{"compound": "CrMoFe8Rh2", "space_group": "P-4m2", "method": "DFT-r2SCAN", "remark": "doubtful", "mean atomic volume [Å³ per atom]": 12.9}